| Formula | Symmetry | Case | Method | Remark | Result |
|---|---|---|---|---|---|
| a-Si$_{3}$N$_{4}$ surface bearing 4.3 NH$_{2}$ groups and 4.3 NH groups per nm² | - | trichloro(cyclopentadienyl)hafnium adsorbed on a full inhibitor layer of acetic acid (bound by AcOH + NH2* → C2H3O2* + NH3; 4.3 per nm²), less one molecule per cell,, A = 1.16 nm², P = 10 Pa | transition-state theory on optB88-vdW//r2SCAN+rVV10 | not checked against measurements; one patch of a glass that a learned potential made; the slab has a lower form; with estimated vibrations | log10 of the equilibrium fractional coverage by the intact molecule, ignoring reactions (250 °C) -1.1 |
| SrTiO$_{3}$ with the perovskite structure | - | (111) film clamped to the lattice of BaSnO3, space group Cc, pseudocubic axes a ≤ b ≤ c, single domain at 0 K and fixed strain | r2SCAN+rVV10 with PBEsol's Born charges and ε∞ | this method missed its lab check; the cell is polar, so this may be a frozen ferroelectric's response; r2SCAN+rVV10 missed a lab check of how strain shifts anatase's soft mode; omits the quantum motion that keeps real SrTiO3 non-polar | polarization induced by 1 MV/cm (normal to the film, in the softer sense) 2.82 μC/cm²; energy density stored at 1 MV/cm (normal to the film, in the softer sense) 1.40 J/cm³ |
| surface decomposition of SiBr$_{2}$Cl* to SiBr$_{2}$* + Cl* on the Si termination of TiSi$_{2}$(111) in the C54 phase | - | - | rev-vdW-DF2 | not checked against measurements | reaction energy (each species adsorbed separately) 0.07 eV |
| a-InGaZnO$_{4}$ at a low density of 5.24 g/cm³ | - | Ga atom (bonded to 4 O; 3.58 Å from the defect) at interstitial H (charge +1; as a hydroxyl; nearest metals Ga at 2.5 Å, Zn at 2.7 Å, In at 2.9 Å, Ga at 3.0 Å and In at 3.0 Å) | DFT (r2SCAN) | such values missed their lab check; a learned potential made the glass | quadrupole coupling C_Q of ⁷¹Ga 11.8 MHz; field-gradient asymmetry η 0.41 |
| cleavage of iodine from surface-bound SiF$_{2}$I, with SiF$_{2}$ and I both staying adsorbed, on NiSi$_{2}$(111) terminated by silicon | - | - | rev-vdW-DF2 | - | Si-I distance in the transition state (breaking bond) 2.68 Å; magnitude of the transition state's imaginary frequency (rigid slab) 31 cm-1; net Bader charge on the adsorbate in the transition state -0.12 e; zero-point correction to the forward barrier -0.02 eV |
| bare (0001) face of ruthenium | - | HfCl4 adsorbed on a full inhibitor layer of isopropanol (bound by iPrOH → C3H7O* + ½ H2; 3.8 per nm²), less one molecule per cell,, surface cell area 1.57 nm² | r2SCAN+rVV10 | not checked against measurements; the inhibitors move aside, over an unknown barrier | molecular adsorption energy (negative if bound) -3.42 eV |
| SiO2 on Si0.75Ge0.25(001) strained to Si | - | O atom (bonded to 2 Si at 1.62 to 1.64 Å with an angle of 133°; 3.4 Å from the defect's centre; 3.0 Å into the amorphous SiO2 from the interface) at an O vacancy (charge 0; 0.7 Å into the amorphous SiO2 from the interface) in a stack | PBEsol ΔSCF on HSE06 geometries | atoms' shifts narrowly missed their lab check; one small model of the interface; the alloy is an ordered stand-in | core-level O 1s binding-energy shift (relative to the mean line inside the amorphous SiO2 without the defect) -0.19 eV; initial-state part of the O 1s shift (relative to the mean line inside the amorphous SiO2 without the defect) 0.03 eV; final-state (screening) part of the O 1s shift (relative to the mean line inside the amorphous SiO2 without the defect) -0.22 eV |
| glassy Ga$_{2}$O$_{3}$ | - | O atom (bonded to 3 Ga; 2.96 Å from the defect) at an O vacancy (charge 0; the missing O was bonded to 3 Ga; nearest metals Ga at 1.5 Å, Ga at 1.7 Å, Ga at 2.0 Å, Ga at 2.8 Å and Ga at 3.1 Å) | DFT (r2SCAN) | such values missed their lab check; a learned potential made the glass | quadrupole coupling C_Q of ¹⁷O 5.16 MHz; field-gradient asymmetry η 0.71 |
| MgSiO$_{3}$ with an amorphous structure | - | reaction Mg-O + HF → Mg-F + H-O of one molecule with one Mg-O bond, at one 3.05 Å bond picked as typical, with the attacked Mg bonded to 5 O, and the leaving O to 2 Si at angles of 77° and 149° to the bond | r2SCAN+rVV10 | a learned potential made the glass; other bonds change too; counted from a lower form of the glass | zero-point correction to the energy of the molecule beside the bond before it reacts (relative to the free gas and the empty glass) 0.07 eV |
| N dangling bond bonded to two Al and one Ga, close to the interface of Si$_{3}$N$_{4}$ on polar Al$_{0.25}$Ga$_{0.75}$N faces | - | 0.8 Å into the Al0.25Ga0.75N from interface 2, the N face, (000-1), of Al0.25Ga0.75N against Si3N4, total charge 0, reaction: N-H + H′2 → N-H′ + HH′ | RPBE | one path at one site in one model; an end point may not be fully relaxed; the path dips below its end; not checked against measurements | energy of the final state relative to the neutral passivated site alone and H2 in the gas 0.78 eV |
| F⁻ production by DEA to gas-phase InFBr with InBr as the neutral fragment | - | - | r2SCAN-D4//ωB97X-D3(BJ) | not checked against measurements | thermochemical threshold energy at 0 K -0.33 eV |
| gas-phase dissociative electron attachment e⁻ + Ge(OH)(hfac) → Ge(OH)⁻ + hfac | - | hfac: hexafluoroacetylacetonato | B2GP-PLYP-D3(BJ)//ωB97X-D3(BJ) | not checked against measurements | thermochemical threshold energy at 0 K 3.88 eV |
| LaPtAl | #62 | r2SCAN cell and atomic positions, with c > a > b | hybrid DFT (HSE06) | - | product ρλ of resistivity and mean free path (constant mean free path, along a) 28.8 ×10⁻¹⁶ Ω m²; product ρλ of resistivity and mean free path (constant mean free path, along b) 28.3 ×10⁻¹⁶ Ω m²; product ρλ of resistivity and mean free path (constant mean free path, along c) 44.7 ×10⁻¹⁶ Ω m²; product ρλ of resistivity and mean free path (constant mean free path, from the conductivity's mean over directions) 32.5 ×10⁻¹⁶ Ω m² |
| gaseous Co(PF3)3 | - | name: tris(trifluorophosphine)cobalt | r2SCAN-D4//ωB97X-D3(BJ) | not checked against measurements | vertical ionization energy 8.40 eV; adiabatic ionization energy 7.49 eV |
| bare TiN (100) substrate | - | S atom (in F2S, which has no bond to the surface; bonded to 2 F) of reacted SF6 (split into F2S (with no bond to the surface) and 4 × F (on Ti)), surface coverage 0.86 nm⁻² | PBEsol ΔSCF on r2SCAN+rVV10 geometries | not checked against measurements; other products may be lower; a charge-transfer final state, so the main line may lie higher | core-level S 2p3/2 binding-energy shift (relative to S bonded to 6 F in gaseous SF6, after adding the adsorbate-free surface's work function) -11.98 eV |
| surface-bound CH on the (0001) facet of cobalt | - | supercell area of 0.85 nm² | r2SCAN+rVV10//rev-vdW-DF2 | not checked against measurements | mean formation energy per adsorbate (1.2 per nm², against CH4(g) and H2(g)) 1.47 eV; mean formation energy per adsorbate (18.8 per nm², against CH4(g) and H2(g)) 1.71 eV |
| non-crystalline In–Ga–Zn oxide with [In]:[Ga]:[Zn] = 2:2:1 | - | O atom (bonded to 3 In and 1 Zn; 3.22 Å from the defect) at interstitial H (charge -1; as a hydroxyl; nearest metals Ga at 2.7 Å, In at 2.7 Å, In at 2.8 Å, In at 2.9 Å and In at 3.1 Å) | HSE06 on r2SCAN geometries | such values missed their lab check; a learned potential made the glass; metals trap two of the electrons, and in HSE06 such forms are almost never as stable as charge +1 | quadrupole coupling C_Q of ¹⁷O -1.64 MHz |
| CuAl | #12 | random substitution of aluminum by copper, 12% of Al sites, equivalent to 6.0 per 100 total lattice sites | r2SCAN on PBEsol geometries | - | density of states at the Fermi level 0.21 states/(eV atom) |
| reaction C2H4* → 2 CH2* on Ni-terminated δ-Ni2Si(100) (axes b < a < c) | - | - | rev-vdW-DF2 | this method missed its lab check | activation barrier from the adsorbed reactant 1.78 eV; energy of the transition state relative to the gas-phase reactant 0.43 eV |
| Ca-doped m-HfO$_{2}$ (P21/c), 3.12 cat% Ca, with 1.56% compensating O vacancies | - | coherent with the (001) plane of the polar phase at +2% biaxial strain, in its own most stable orientation, one SQS supercell (Hf$_{31}$CaO$_{63}$) | DFT (LDA) | not checked against measurements | energy relative to the polar Pca21 film -75.5 meV per formula unit |
| amorphous HfO2 with 6.7 OH per nm² | - | surface O atom (bonded to 3 Hf; 3.9 Å below the adsorbate-free surface's top heavy atom) beside reacted Si(nPr)Cl3 (split into C3H7Cl2Si (on O) and Cl (on Hf)), coverage 0.84 per nm² | PBEsol ΔSCF on r2SCAN+rVV10 geometries | its lab check passed, but had no case like this; one small patch, and a learned potential made the glass; other products may be lower | core-level O 1s binding energy (from the vacuum level of the adsorbate-free surface, calibrated to one measured line) 534.32 eV; core-level O 1s binding-energy shift (relative to the substrate's own line) -0.19 eV |
| gas-phase reaction InMe(NMe2)2 → In(NMe2)2 + Me | - | - | a collision-limit estimate on CCSD(T)//PBE0-D3(BJ) | not checked against measurements; the program warned about an electronic state | log10 of an upper bound on the high-pressure rate constant in s⁻¹ (200 °C) -11.2; log10 of an upper bound on the high-pressure rate constant in s⁻¹ (300 °C) -6.1; log10 of an upper bound on the high-pressure rate constant in s⁻¹ (400 °C) -2.5 |
| amorphous In-Zn oxide (In:Zn = 1:1) | - | O atom (of a hydroxyl; neighbours In at 2.15 Å (which has 6 O), In at 2.23 Å (5 O), In at 2.43 Å (5 O); H at 0.976 Å; 0.98 Å from the defect) at interstitial H (charge -1; as a hydroxyl; nearest metals In at 2.6 Å, In at 2.6 Å, Zn at 2.7 Å, In at 2.7 Å and Zn at 2.7 Å) | r2SCAN ΔSCF | a learned potential made the glass; the structure isn't a minimum in HSE06; it may ionize in a larger cell; metals trap two of the electrons, and in HSE06 such forms are almost never as stable as charge +1; includes a lasting rearrangement of the glass; without the cell's charged background, about 0.2 eV higher per unit of positive charge | core-level O 1s binding-energy shift (relative to its element's mean in the defect-free film) 1.69 eV |
| wurtzite AlN with 8.33% Sc on the cation sublattice | - | fully relaxed, single Al$_{44}$Sc$_{4}$N$_{48}$ SQS | hybrid DFT (HSE06) | the same calculation in r2SCAN+rVV10 missed its lab check | optical permittivity perpendicular to c 4.29; optical permittivity along c 4.48 |